Computed values

Within harmonic transition-state theory on RPBE//rev-vdW-DF2, the reaction Hhfac* → hfac* + H* on Al/Cu-terminated θ-CuAl2(101) (Hhfac: hexafluoroacetylacetone (enol), hfac: hexafluoroacetylacetonate) (remark: the surface itself rearranges) is found to have a log10 of the forward rate constant in s⁻¹ (200 °C) of 4.1, a log10 of the forward rate constant in s⁻¹ (300 °C) of 5.6, a log10 of the forward rate constant in s⁻¹ (400 °C) of 6.7, a log10 of the backward rate constant in s⁻¹ (300 °C, per site at unit coverages) of 4.6 and a log10 of the reaction probability per collision from the gas (300 °C) of -9.3.

Al(Me-amd)(C2H5) dissociation on Al-terminated Ni2Al3(10-11) (Al(Me-amd)(C2H5)* → Al(C2H5)* + Me-amd*) (Me-amd: N,N'-dimethylacetamidinate) was studied in harmonic transition-state theory on RPBE//rev-vdW-DF2 (remark: DFT didn't follow the whole path), where its log10 of the forward rate constant in s⁻¹ (200 °C) equals 4.5, its log10 of the forward rate constant in s⁻¹ (300 °C) equals 6.1, its log10 of the forward rate constant in s⁻¹ (400 °C) equals 7.2 and its log10 of the backward rate constant in s⁻¹ (300 °C, per site at unit coverages) equals 0.2.

the surface reaction CHCHCHCHCCHCH_ads → CHCHCCHCH_ads + C2H2_ads over Rh(100) was studied in harmonic transition-state theory on r2SCAN+rVV10//rev-vdW-DF2 (remark: the same calculation in rev-vdW-DF2 missed its lab check on barriers), where its log10 of the forward rate constant in s⁻¹ (200 °C) equals 4.4, its log10 of the forward rate constant in s⁻¹ (300 °C) equals 6.0, its log10 of the forward rate constant in s⁻¹ (400 °C) equals 7.2 and its log10 of the backward rate constant in s⁻¹ (300 °C, per site at unit coverages) equals 0.2.

the reaction Mo(C6H6)(CO)3* → Mo(cyclo[CCHCHCHCHCH])(CO)3* + H* on Mo(110) precovered with 9.1 CO per nm² (1.75 nm² cell) was studied in harmonic transition-state theory on r2SCAN+rVV10//rev-vdW-DF2 (remark: the same calculation in rev-vdW-DF2 missed its lab check on clean surfaces' barriers; the barrier may be too high, as the path starts above the reactants' lowest state; may be too fast, as any rise to the separated fragments isn't counted), where its log10 of the forward rate constant in s⁻¹ (200 °C) equals -15.8, its log10 of the forward rate constant in s⁻¹ (300 °C) equals -10.5 and its log10 of the forward rate constant in s⁻¹ (400 °C) equals -6.8.

the dissociation of adsorbed N2O into adsorbed N2 and O on O-precovered Ru(0001) (9.8 O atoms per nm²) (1.02 nm² surface supercell) was studied in harmonic transition-state theory on r2SCAN+rVV10//rev-vdW-DF2 (remark: the same calculation in rev-vdW-DF2 missed its lab check on clean surfaces' barriers; the barrier may be too high, as the path starts above the reactants' lowest state), where its log10 of the forward rate constant in s⁻¹ (200 °C) equals 7.4, its log10 of the forward rate constant in s⁻¹ (300 °C) equals 8.2, its log10 of the forward rate constant in s⁻¹ (400 °C) equals 8.8, its log10 of the backward rate constant in s⁻¹ (300 °C, per site at unit coverages) equals -12.8 and its log10 of the reaction probability per collision from the gas (300 °C, if the layer doesn't block it) equals -0.2.

AlH2(acac)* → AlH2* + acac* on Pt(111) (acac: acetylacetonate) was studied in harmonic transition-state theory on optB88-vdW//rev-vdW-DF2 (remark: the same calculation in rev-vdW-DF2 missed its lab check on barriers; the path may rise further; only an estimate, as no saddle converged; further bonds break past the saddle), where its log10 of the forward rate constant in s⁻¹ (200 °C) equals 11.5, its log10 of the forward rate constant in s⁻¹ (300 °C) equals 11.6, its log10 of the forward rate constant in s⁻¹ (400 °C) equals 11.7 and its log10 of the reaction probability per collision from the gas (300 °C) equals -4.0.

the reaction H2* → 2 H* on Al-terminated γ-TiAl(110) precovered with 8.8 H per nm² (1.37 nm² surface supercell) was studied in harmonic transition-state theory on r2SCAN+rVV10//rev-vdW-DF2 (remark: the same calculation in rev-vdW-DF2 missed its lab check on clean surfaces' barriers; the slab's lower magnetic state isn't used), where its log10 of the forward rate constant in s⁻¹ (200 °C) equals 2.9, its log10 of the forward rate constant in s⁻¹ (300 °C) equals 4.1, its log10 of the forward rate constant in s⁻¹ (400 °C) equals 4.9, its log10 of the backward rate constant in s⁻¹ (300 °C, per site at unit coverages) equals 3.9 and its log10 of the reaction probability per collision from the gas (300 °C, if the layer doesn't block it) equals -8.5.

the cyclo[C(CHCH2)CCHCHCH](a) → cyclo[C(CHCH2)CCCHCH](a) + H(a) step on a NiAl(100) slab with Al termination was studied in harmonic transition-state theory on RPBE//rev-vdW-DF2, where its log10 of the forward rate constant in s⁻¹ (200 °C) equals 0.9, its log10 of the forward rate constant in s⁻¹ (300 °C) equals 3.1, its log10 of the forward rate constant in s⁻¹ (400 °C) equals 4.6 and its log10 of the backward rate constant in s⁻¹ (300 °C, per site at unit coverages) equals 2.7.

CH3CCHCCH2_ad → CH3CCHCCH_ad + H_ad on the (010) facet of ScSi terminated by both Sc and Si (axis lengths c < a < b) was studied in harmonic transition-state theory on r2SCAN+rVV10//rev-vdW-DF2 (remark: the same calculation in rev-vdW-DF2 missed its lab check on barriers), where its log10 of the forward rate constant in s⁻¹ (200 °C) equals 3.9, its log10 of the forward rate constant in s⁻¹ (300 °C) equals 5.6, its log10 of the forward rate constant in s⁻¹ (400 °C) equals 6.8 and its log10 of the backward rate constant in s⁻¹ (300 °C, per site at unit coverages) equals 5.6.

Within harmonic transition-state theory on RPBE//rev-vdW-DF2, the reaction SiHCl3* → SiHCl2* + Cl* on Ni-terminated δ-Ni2Si(100) (axes b < a < c) precovered with 5.7 CO per nm² (1.05 nm² surface supercell) (remark: the layer rearranges into a higher form than its reference, and a lower one may exist; it may split as it lands; the saddle has no imaginary mode on a rigid slab; the barrier may be too low, as DFT didn't follow the whole path; the reactant is unbound in this method, so this means little) is found to have a log10 of the forward rate constant in s⁻¹ (200 °C) of 5.2, a log10 of the forward rate constant in s⁻¹ (300 °C) of 6.4 and a log10 of the forward rate constant in s⁻¹ (400 °C) of 7.3.

Within harmonic transition-state theory on rev-vdW-DF2, the reaction Ir(hfac)(CO)2* + O* → Ir(CF3C(O)CC(CF3)O)(CO)2* + OH* on Ir(111) precovered with 5.0 O per nm² (1.61 nm² cell, hfac: hexafluoroacetylacetonate) (remark: this method missed its lab check on clean surfaces' barriers; may be too fast, as any rise to the separated fragments isn't counted) is found to have a log10 of the forward rate constant in s⁻¹ (200 °C, per site at unit coverages) of -5.6, a log10 of the forward rate constant in s⁻¹ (300 °C, per site at unit coverages) of -2.5 and a log10 of the forward rate constant in s⁻¹ (400 °C, per site at unit coverages) of -0.3.

Within harmonic transition-state theory on optB88-vdW//rev-vdW-DF2, the reaction SiBr2(CH3)2* → SiBr2CH3* + CH3* on W(110) (remark: the same calculation in rev-vdW-DF2 missed its lab check on barriers; the path may rise further; only an estimate, as no saddle converged; further bonds break past the saddle) is found to have a log10 of the forward rate constant in s⁻¹ (200 °C) of 6.9, a log10 of the forward rate constant in s⁻¹ (300 °C) of 7.8, a log10 of the forward rate constant in s⁻¹ (400 °C) of 8.5, a log10 of the backward rate constant in s⁻¹ (300 °C, per site at unit coverages) of -4.7 and a log10 of the reaction probability per collision from the gas (300 °C) of -1.0.

the reaction Co(Me-amd)2* → Co(Me-amd)* + Me-amd* on Co/Si-terminated CoSi(100) precovered with 6.4 Cl per nm² (1.56 nm² cell, Me-amd: N,N'-dimethylacetamidinate) was studied in harmonic transition-state theory on optB88-vdW//rev-vdW-DF2 (remark: the same calculation in rev-vdW-DF2 missed its lab check on clean surfaces' barriers; the barrier may be far too high, as the path may not begin at the reactant's lowest pose; no saddle, and the path may rise further; may be too fast, as any rise to the separated fragments isn't counted; DFT didn't follow the whole path), where its log10 of the forward rate constant in s⁻¹ (200 °C) equals 7.2, its log10 of the forward rate constant in s⁻¹ (300 °C) equals 8.2, its log10 of the forward rate constant in s⁻¹ (400 °C) equals 9.0 and its log10 of the reaction probability per collision from the gas (300 °C, if the layer doesn't block it) equals 0.0.

the reaction AlH3(N(CH3)3)* → AlH3* + N(CH3)3* on Al/Sc-terminated Al3Sc(111) precovered with 2.5 (MeCp) per nm² (2.03 nm² cell) was studied in harmonic transition-state theory on optB88-vdW//rev-vdW-DF2 (remark: the same calculation in rev-vdW-DF2 missed its lab check on clean surfaces' barriers; the surface itself rearranges; the layer rearranges into a higher form than its reference, and a lower one may exist; it may split as it lands; may include a further rebuilding of the surface; may be too fast, as any rise to the separated fragments isn't counted), where its log10 of the forward rate constant in s⁻¹ (200 °C) equals 7.0, its log10 of the forward rate constant in s⁻¹ (300 °C) equals 7.9 and its log10 of the forward rate constant in s⁻¹ (400 °C) equals 8.6.

Within harmonic transition-state theory on r2SCAN+rVV10//rev-vdW-DF2, the reaction Hf(MeCp)(NH)* → Hf(MeCp)* + NH* on Hf/N-terminated HfN(100) (remark: the same calculation in rev-vdW-DF2 missed its lab check on barriers) is found to have a log10 of the forward rate constant in s⁻¹ (200 °C) of -13.0, a log10 of the forward rate constant in s⁻¹ (300 °C) of -8.5, a log10 of the forward rate constant in s⁻¹ (400 °C) of -5.4 and a log10 of the backward rate constant in s⁻¹ (300 °C, per site at unit coverages) of 8.0.

Within harmonic transition-state theory on rev-vdW-DF2, the step C2H5* → CH3* + CH2* on the (131) surface of C54-TiSi2 (a < b < c) with Si/Ti termination (remark: this method missed its lab check on barriers) is found to have a log10 of the forward rate constant in s⁻¹ (200 °C) of 3.4, a log10 of the forward rate constant in s⁻¹ (300 °C) of 5.2, a log10 of the forward rate constant in s⁻¹ (400 °C) of 6.5 and a log10 of the backward rate constant in s⁻¹ (300 °C, per site at unit coverages) of 2.9.

Al(CH3)2Cl* → Al(CH3)Cl* + CH3* over IrAl(110) terminated by Al and Ir, CH2CHCH2 precoverage 2.9 nm⁻² (1.02 nm² surface supercell) was studied in harmonic transition-state theory on rev-vdW-DF2 (remark: this method missed its lab check on clean surfaces' barriers; no saddle, and the path may rise further; may be too fast, as any rise to the separated fragments isn't counted), where its log10 of the forward rate constant in s⁻¹ (200 °C) equals 8.7, its log10 of the forward rate constant in s⁻¹ (300 °C) equals 9.3, its log10 of the forward rate constant in s⁻¹ (400 °C) equals 9.8 and its log10 of the reaction probability per collision from the gas (300 °C, if the layer doesn't block it) equals 0.0.

Within harmonic transition-state theory on rev-vdW-DF2, the reaction SiCl2I2* → SiCl2I* + I* on Si-terminated Mo5Si3(110) (remark: this method missed its lab check on barriers; DFT didn't follow the whole path) is found to have a log10 of the forward rate constant in s⁻¹ (200 °C) of 11.1, a log10 of the forward rate constant in s⁻¹ (300 °C) of 11.4, a log10 of the forward rate constant in s⁻¹ (400 °C) of 11.5, a log10 of the backward rate constant in s⁻¹ (300 °C, per site at unit coverages) of -4.9 and a log10 of the reaction probability per collision from the gas (300 °C) of -0.1.

the surface reaction CH3C(CH2)CH3* → CH3C(CH)CH3* + H* on aluminum-terminated D023-ZrAl3(110) was studied in harmonic transition-state theory on rev-vdW-DF2 (remark: this method missed its lab check on barriers), where its log10 of the forward rate constant in s⁻¹ (200 °C) equals 0.6, its log10 of the forward rate constant in s⁻¹ (300 °C) equals 2.8, its log10 of the forward rate constant in s⁻¹ (400 °C) equals 4.4, its log10 of the backward rate constant in s⁻¹ (300 °C, per site at unit coverages) equals 1.4 and its log10 of the reaction probability per collision from the gas (300 °C) equals -7.2.

Within harmonic transition-state theory on RPBE//rev-vdW-DF2, the reaction Ru(CH3CH(CH2)CH3)Cl3* → Ru(CH3C(CH2)CH3)Cl3* + H* on Al/Ru-terminated RuAl(110) (remark: close to its periodic image, so may depend on the cell's size) is found to have a log10 of the forward rate constant in s⁻¹ (200 °C) of 4.6, a log10 of the forward rate constant in s⁻¹ (300 °C) of 6.1, a log10 of the forward rate constant in s⁻¹ (400 °C) of 7.1 and a log10 of the backward rate constant in s⁻¹ (300 °C, per site at unit coverages) of 6.5.